compound; symmetry; theory; remark; magnetic moment [μB per atom]
Nb3GaSi5; P3121, trigonal; r2SCAN; -; 0.00
LiGdCu8Cd2Sn4Se4S12; Pm, monoclinic; r2SCAN; the magnetic order is undecided; 0.22
In2Al4As6H; C2; r2SCAN+rVV10; -; 0.00
BaGe2O3; R32; r2SCAN; -; 0.00
BaSr2Nb6F20; C2/c, monoclinic; r2SCAN; -; 0.00
antimony(III) telluride (Sb2Te3); P21/m, monoclinic; r2SCAN+D4; -; 0.00
Na5Li(C2O4)3; P-1, triclinic; r2SCAN+rVV10; -; 0.00
Th3Si4; Immm; r2SCAN; -; 0.00
Fe15Co12Cu2Ga3; P-4m2, tetragonal; r2SCAN; the magnetic order is undecided; 0.00
PdPt3Sn4S4; P1, triclinic; r2SCAN+rVV10; -; 0.00
Ra3GaN3; Cmcm; r2SCAN; -; 0.00
KTaN2; I-42d, tetragonal; r2SCAN; -; 0.00
Li3Sn; Fm-3m, cubic; r2SCAN; -; 0.00
H-lanthanum borate; -; r2SCAN; -; 0.00
BaTa2MoO6; P-62m; r2SCAN; -; 0.00
HfGe4O10; Pnnm, orthorhombic; r2SCAN; -; 0.00
NaGaTe2; I-42d; r2SCAN; -; 0.00
NaLiMgSiTe4; Pc; r2SCAN+rVV10; -; 0.00
cubic zinc sulphide; -; HSE06; -; 0.00
LuInF6; Pmn21, orthorhombic; r2SCAN; -; 0.00
Hg3In2O6; P63/mcm, hexagonal; r2SCAN; -; 0.00
antimony(III) oxide (Sb2O3); Pnma, orthorhombic; HSE06+D3; -; 0.00
germanium selenide (GeSe); R3m, rhombohedral; HSE06+D3; -; 0.00
Co5ZnGa4; P4/mmm; r2SCAN; -; 0.00